{"compound": "orthorhombic TbPtGe₂", "space_group": "Immm", "method": "r²SCAN", "ρ [g/cm³]": 10.72, "energy relative to the most stable decomposition products [meV per atom]": -17, "total DOS at the Fermi energy [per eV per atom]": 0.27}
{"compound": "double perovskite lanthanum magnesium titanate", "system": "no spin", "method": "r²SCAN", "calculated lowest direct bandgap [eV]": 3.68}